{"formula": "Sr2BiVO6", "sg": "Cmc21", "xc": "HSE06", "calculated band gap [eV]": 4.24}
{"formula": "Sr₇CuTi₆Ir₂O₂₄", "sg": "Cm, no. 8", "xc": "r2SCAN", "calculated band gap [eV]": 0.00}
{"formula": "Ti₅MoN₆", "sg": "P6₃/mmc, no. 194", "xc": "r2SCAN", "calculated band gap [eV]": 0.00}
{"formula": "Y₃Ga₅O₁₂ garnet", "measured": "band gap 6.6 eV (garnet, 298 K)", "xc": "HSE06", "calculated band gap [eV]": 5.36}
{"formula": "Cs₂WO₄", "sg": "Pnma, no. 62", "xc": "r2SCAN+rVV10", "calculated band gap [eV]": 5.60}
{"formula": "SrMg₂Rh", "sg": "Cmcm, no. 63", "xc": "r2SCAN", "calculated band gap [eV]": 0.00}
{"formula": "K2SiSe4", "sg": "C2/m", "xc": "HSE06", "calculated band gap [eV]": 2.46}
{"formula": "ordered Sr₀.₅Ca₀.₅O", "sg": "I4₁/amd, no. 141", "xc": "HSE06", "calculated band gap [eV]": 5.02}
{"formula": "Zn₂AlO₂N", "sg": "Pca2₁, no. 29", "xc": "HSE06", "calculated band gap [eV]": 3.06}
{"formula": "Zn₈(SO)(O₂)₇", "sg": "R3, no. 146", "xc": "r2SCANh", "calculated band gap [eV]": 3.41}
{"formula": "ScIn₁₇Al₆O₃₆", "sg": "P1, no. 1", "xc": "HSE06", "calculated band gap [eV]": 3.48}
{"formula": "Ba₄Hf₃O₁₀", "sg": "I4/mmm, no. 139", "xc": "HSE06", "calculated band gap [eV]": 5.21}
{"formula": "CsBC₂F₈", "sg": "P2₁/m, no. 11", "xc": "an optimally tuned hybrid with spin-orbit coupling", "calculated band gap [eV]": 12.07}
{"formula": "rock-salt CaS", "sg": "Fm3̄m, no. 225", "measured": "band gap 4.52 eV (cubic, single crystal, indirect, optical absorption)", "xc": "HSE06", "calculated band gap [eV]": 3.38}
{"formula": "Bi3SbS6", "sg": "P21/m", "xc": "r2SCAN+D4", "calculated band gap [eV]": 1.21}
{"formula": "HfGe₂O₆", "sg": "P4₂/mnm, no. 136", "xc": "HSE06", "calculated band gap [eV]": 4.46}